Calculated properties

(0 1 0) monoclinic intermetallic ScZr2Au6 surface in No. 12, 15.3 Å slab by HSE => work function 4.51 eV
Ba2As (barium arsenide), (100)-oriented slab, roughly 10 Å in thickness, outermost Ba sites occupied by Sr by HSE => work function 1.96 eV
Sc3Mn2PdGe3 in Amm2, (010) surface, 5.6 Å film by PBEsol+SOC (remark: not the ground state) => work function 3.45 eV
(1 0 0) tetragonal intermetallic AgIn8 surface in No. 139, 9.8 Å slab by GGA-PBEsol => work function 3.91 eV
(1 0 0) tetragonal intermetallic Ir5Rh4 surface in No. 139, 4.0 Å slab by GGA-PBEsol => work function 4.69 eV
(1 0 0) orthorhombic intermetallic NbRhNi surface in No. 38, 9.6 Å slab by r2SCAN+rVV10 => work function 4.53 eV
TaCu2Al in P4mm, (110) surface, 4.0 Å film by WC => work function 4.20 eV
(0 0 1) orthorhombic intermetallic ScAg2Zn surface in No. 63, 6.9 Å slab by LDA => work function 3.84 eV